| Formula | Space group | Case | Method | Remark | Result |
|---|---|---|---|---|---|
| spinel ZnGa2O4 | Fd-3m | N on O's site | r²SCAN with HSE06 band edges | - | number of singly occupied orbitals in the +3 charge state 0.00; number of singly occupied orbitals in the +2 charge state 1; number of singly occupied orbitals in the +1 charge state 2; number of singly occupied orbitals in the 0 charge state 1; number of singly occupied orbitals in the -1 charge state 0.00 |
| La2GaN3 | C2/c | Zr on La's site, site 8f at 0.24 0.21 0.85 | r²SCAN with HSE06 band edges | further charges may be stable | number of singly occupied orbitals in the +1 charge state 0.00; number of singly occupied orbitals in the 0 charge state 1 |
| scheelite-type BaMoO4 | I4_1/a | V(Mo) | r²SCAN with HSE06 band edges | - | number of singly occupied orbitals in the -4 charge state 0.00; number of singly occupied orbitals in the -6 charge state 0.00 |
| monoclinic K2(OH)Br | P2_1/m | Cl(O) | r²SCAN with HSE06 band edges | - | number of singly occupied orbitals in the +1 charge state 0.00; number of singly occupied orbitals in the 0 charge state 1; number of singly occupied orbitals in the -1 charge state 0.00 |